Simulation summary

formula & space group & theory & crystal density [g cm⁻³] & mean nearest-neighbour distance [Å] & unit-cell edge length a [Å] & b [Å] & c-axis length [Å] & mean nearest-neighbour (NN) distance of selenium for a coordination number of 4 [Å] \\
\hline
MgHgSe2 & Pmn21 & r2SCAN & 5.710 & 2.598 & 4.305 & 8.540 & 6.057 & 2.627 \\